initially bare 4H-SiC(11-20) after adsorption of 3.7 Br per nm², 1.07 nm² supercell by HSE06//r2SCAN+rVV10 (remark: r2SCAN+rVV10 missed its lab check on level shifts) => modification-induced vacuum level shift, measured against the potential deep inside the slab 0.42 eV
chlorine-modified monoclinic ZrO2(-111) (formerly bare, O substituted by 2 Cl, 3.0 per nm²), recoil ejection of ZrCl from the surface, kick along the outward surface normal applied to ZrCl as a unit, bridging ligands included, 4 Zr-O, 1 Zr-Cl and 1 Cl-Zr surface bonds, Zr 2.35 Å beneath the topmost atom, 1.33 nm² supercell, T = 0 K by HSE06 on r2SCAN geometries (remark: not checked against measurements) => unrelaxed removal energy of neutral ZrCl (all atoms fixed) 18.86 eV
reaction CH2C(C)CH2* → CH2C(C)CH* + H* on Al-terminated RuAl(100) precovered with 1.9 tmm per nm², 1.07 nm² cell, tmm: trimethylenemethane by harmonic transition-state theory on r2SCAN+rVV10//rev-vdW-DF2 (remark: the same calculation in rev-vdW-DF2 missed its lab check on clean surfaces' barriers) => log10 of the reverse rate constant in s⁻¹ at 300 °C, per site at unit coverages 10.0
a free-standing (011) film of 8 cation layers cut from polar orthorhombic (Pca21) Hf0.5Zr0.5O2, polar axis c, Hf and Zr in alternate planes, with 1 × (O replaced by N on the positive face and O replaced by F on the negative face) per 37 Å² cell by r2SCAN+rVV10 (remark: not checked against measurements; the bare film is only metastable) => energy change from the bare film (per pair of charges put on the faces, taking up HF and NH3 and giving off H2O, negative if favorable) 0.012 eV, change in ionization potential relative to the bare film (from the bulk VBM, averaged over both surfaces) 0.22 eV
SiO2 (amorphous, F coverage 4.1 nm⁻²), etch step (*O)2SiF2 + CF4(g) → (*O)SiF3 + *OCF3 (CF4 breaking the Si-O back bond; once the site has reacted with 1 HF), fourfold-coordinated Si, initially 1.56/1.57 Å from its F neighbors and 1.60/1.60 Å from its O neighbors, 1.60 Å bond dissociates, 1.45 nm² simulation cell by transition-state theory on HSE06-D3(BJ)//r2SCAN+rVV10 (remark: r2SCAN+rVV10 missed its lab check on barriers; one patch of a glass that a learned potential made; one site of one small amorphous model; the surface is metastable, as it has a lower form) => log10 of the elementary-step rate per free surface site in s⁻¹ from the gas at p = 1 Torr and T = 25 °C -54.0, log10 of the elementary-step rate per free surface site in s⁻¹ from the gas at p = 1 Torr and T = 250 °C -30.0, log10 of the elementary-step rate per free surface site in s⁻¹ from the gas at p = 1 Torr and T = 600 °C -17.1, log₁₀ of the surface reaction rate constant k (s⁻¹) from the adsorbed state at 25 °C -46.0, log₁₀ of the surface reaction rate constant k (s⁻¹) from the adsorbed state at 250 °C -21.2
aqueous reaction of two HF cleaving the Si-C bond of the SiC-or-SiCO cluster model Si(OH)F2-CH2SiH3, reactants plus 3 explicit H2O, preformed etchant complex conc. 1 M, associative mechanism, alt. to lowest path found by DLPNO-CCSD(T)/CBS//B3LYP-D4 plus ωB97M-V/SMD solvation (remark: this method missed its lab check) => overall free-energy barrier ΔG‡ (25 °C, largest climb from the reactants or any earlier minimum) 158.7 kJ mol⁻¹
W atom inserted into amorphous LaAlO3, q = 0 e, averaged over the simulation cells by r2SCAN (remark: a learned potential made the glass) => Bader charge on the tungsten (W) atom at the migration transition state 0.54 e, total spin moment at the transition state (TS) of the hop 0.0 μ_B, d_min(W–X), X = any atom, migration saddle point 1.86 Å, saddle-point strain energy of the amorphous network during migration 5.12 eV
SiO2/Si0.75Ge0.25(110) strained to Si, Si dangling bond (backed by three Si, a centre of the Pb family) with P in place of the Si near the interface, 0.8 angstroms inside the Si0.75Ge0.25 from interface 2 by r2SCAN (remark: one site in one model; shallow levels aren't counted) => lowest-energy charge state over the entire Si0.75Ge0.25 bandgap 0.00 e
TiSi2O6 glass, one He atom, at one cell's bottleneck, in a ring of 3 Ti, 4 Si and 7 O atoms, centred 2.07 Å from the nearest atom of the undisturbed glass, closest contact He to O 2.25 Å by transition-state theory on r2SCAN+rVV10 (remark: not checked against measurements; a learned potential made the glass; uncertain by an order of magnitude or more; a real film may be far more permeable) => decimal logarithm of the permeability P (mol m⁻¹ s⁻¹ Pa⁻¹) of that simulation cell in the dilute-gas limit at 25 °C -17.8, decimal logarithm of the permeability P (mol m⁻¹ s⁻¹ Pa⁻¹) of that simulation cell in the dilute-gas limit at 200 °C -16.1, decimal logarithm of the permeability P (mol m⁻¹ s⁻¹ Pa⁻¹) of that simulation cell in the dilute-gas limit at 400 °C -15.2, decimal logarithm of the permeability P (mol m⁻¹ s⁻¹ Pa⁻¹) of that simulation cell in the dilute-gas limit at 900 °C -14.2
reaction CHCCH(O)CHCCH* + O* → CHCCHCH(O)CC* + OH* on the Rh(100) surface by rev-vdW-DF2 => d(C–H) at the transition state for the bond being cleaved 1.38 Å, transition-state H–O distance for the bond being formed 1.31 Å, magnitude of the imaginary vibrational wavenumber at the saddle point, slab kept rigid 1625 cm⁻¹, net adsorbate charge at the transition state from Bader analysis -1.71 e, ZPE(TS) − ZPE(reactant state) -0.11 eV
a-In-Zn-O (cation ratio In:Zn = 2:1), Zn atom (bonded to 4 O at 1.94 to 2.04 Å), pristine structure from quench run 4 by r2SCAN with semicore states (remark: such values missed their lab check; a learned potential made the glass) => ⁶⁷Zn quadrupole coupling C_Q (eQV_zz/h) 24.0 MHz
α-AlF3(01-12) at its fivefold site, ligand transfer F* + AlCl(CH3)2 → Cl* + AlF(CH3)2, which hands Cl to a top Al atom (originally bonded to 5 F; already with 2 Cl in place of as many F), 1.92 nm² cell by ωB97M-V//r2SCAN+rVV10 (remark: not checked against measurements) => adsorption energy E_ads prior to reaction, with negative values for exothermic adsorption -2.19 eV
a-In-Ga-O (cation ratio In:Ga = 1:5), O atom (bonded to 1 In and 3 Ga at 1.84 to 2.25 Å), pristine structure from quench run 4 by r2SCAN with semicore states (remark: such values missed their lab check; a learned potential made the glass) => ¹⁷O quadrupole coupling C_Q (eQV_zz/h) 2.16 MHz
reaction Cu(P(CH3)3)(acac)* → Cu(P(CH3)3)* + acac* on Al-terminated θ-CuAl2(001) precovered with 8.2 O per nm², 1.83 nm² cell, acac: acetylacetonate by RPBE//rev-vdW-DF2 (remark: the layer has a lower arrangement that the search missed; the saddle has no imaginary mode on a rigid slab; the surface itself rearranges; counts from the reactant's rearranged layer; the search may have missed a lower arrangement of the layer; any barrier to entering the layer is left out; the saddle is mainly another motion than the bond's breaking) => ETS relative to the gas-phase reactant -1.05 eV
As2Se3 glass, reaction As-As + H2 → As-H + H-As of one molecule with one As-As bond, at one 2.54 Å bond picked for a low product, with the attacked As bonded to 2 Se and 1 As, and the leaving As to 2 Se and 1 As at angles of 84° and 114° to the bond by r2SCAN+rVV10 (remark: this method missed its lab check on reaction energies; a learned potential made the glass) => energy change on reaction, starting from the free gas and the gas-free glass (negative when favoured) 0.15 eV
a-InGaZnO4 at a low density of 5.24 g/cm³, In atom (neighbours O at 2.08, 2.12 and 2.14 Å; nearest metal Zn at 3.08 Å; 2.92 Å from the defect) with the most spin in its sphere at an O vacancy holding one H (charge 0; as H on metal; the missing O was bonded to 2 Ga and 1 Zn; nearest metals Ga at 1.8 Å, Ga at 1.8 Å, In at 3.0 Å, Zn at 3.1 Å and Zn at 4.0 Å) by LAK on r2SCAN geometries (remark: a learned potential made the glass; this form is never the stable one in HSE06) => local s spin magnetization inside the PAW sphere 0.231 electrons, p-projected spin density integrated over the atomic PAW sphere 0.106 electrons, d-projected spin population within the atomic PAW sphere -0.011 electrons
a-In-Zn-O (cation ratio In:Zn = 1:5), O atom (bonded to 1 In and 3 Zn; 3.00 Å from the defect) at interstitial H (charge -1; as H on metal; nearest metals Zn at 1.6 Å, Zn at 1.6 Å, Zn at 2.6 Å, Zn at 2.7 Å and Zn at 2.9 Å) by r2SCAN (remark: such values missed their lab check; a learned potential made the glass; the structure isn't a minimum in HSE06; usually not the lowest form at this charge; includes a lasting rearrangement of the glass; the sign means little, as η is near 1) => ¹⁷O quadrupole coupling C_Q (eQV_zz/h) -0.83 MHz, EFG asymmetry parameter η 0.94
monoclinic hafnium oxide (P2_1/c, no. 14), nearest-neighbor Y_Hf–Sn_Hf pair, lowest-energy structure taken separately for each charge by HSE06 (remark: the supercell may bias an open shell's anisotropy; not checked against measurements) => rate of change of the formation energy with equibiaxial tensile strain in (001), charge +1, Fermi level at the top of the valence band -87 meV/%, dE^f/dε under [100] uniaxial tension, charge state +1, EF = EV -25 meV/%
bimolecular gas-phase exchange NbH3F2 + BH3 → NbH4F + BH2F by ωB97X-D3(BJ) => Nb-H distance (new bond, first product) 1.70 Å, Mayer bond index for the Nb-H bond formed in the first product 0.95, charge on Nb in the first product from Hirshfeld population analysis 0.75 e, newly formed B–F bond distance in product 2 1.32 Å, Mayer's bond order for the new boron-fluorine bond in the second-listed product 1.21, q(B) (Hirshfeld, second product) 0.26 e
Co(acac)2 + BCl3 → Co(acac)Cl + BCl2OC(CH3)(CHC(CH3)(O)) (gas phase), acac: acetylacetonate by PBE0-D3(BJ)//ωB97X-D3(BJ) (remark: not checked against measurements) => H(TS) − H(separated reactants) at 298 K, quartet path, step 1 of 2 -24.6 kJ mol⁻¹
amorphous InGaZnO_x (In/Ga/Zn molar ratio 2/3/1), O atom (bonded to 3 Ga; 3.72 Å from the defect) at interstitial H (charge +1; as a hydroxyl; nearest metals Ga at 2.4 Å, Ga at 2.6 Å, In at 2.7 Å, Ga at 2.8 Å and Ga at 3.0 Å) by HSE06 on r2SCAN geometries (remark: such values missed their lab check; a learned potential made the glass) => ¹⁷O quadrupole coupling C_Q (eQV_zz/h) 5.70 MHz
amorphous In-Ga oxide (In:Ga = 3:1), O atom (bonded to 4 In; 3.38 Å from the defect) at an O vacancy holding one H (charge -1; as H on metal; the missing O was bonded to 4 In; nearest metals In at 2.0 Å, In at 2.3 Å, In at 2.3 Å, In at 2.3 Å and In at 3.6 Å) by LAK on r2SCAN geometries (remark: such values missed their lab check; a learned potential made the glass; it may ionize in a larger cell; metals trap two of the electrons, and in HSE06 such forms are almost never as stable as charge +1) => ¹⁷O quadrupole coupling C_Q (eQV_zz/h) -1.55 MHz
near-interface Zn_Hf in an a-HfO2/a-InGaZnO4 stack, interface 2, 2.6 Å into amorphous HfO2, O coordination 6, Fermi energy at the top of the a-InGaZnO4 valence band, referenced to hcp Zn and hcp Hf by HISS (remark: one site in one model; includes a wider rearrangement of the stack; a hybrid's energy for a metal is a doubtful reference; not checked against measurements) => formation energy (q = 0) 9.33 eV
sapphire (alumina), nearest-neighbor H_i–Zr_Al pair, charge -1, spin 1/2, about C1 symmetry, nucleus: Zr with 1 H at 1.77 Å and 6 O at 2.07 to 2.22 Å, part of the defect and with the most spin by r2SCAN on HSE06 geometries => ∫(ρ↑ − ρ↓) dV over the atom's Voronoi cell 0.649 electrons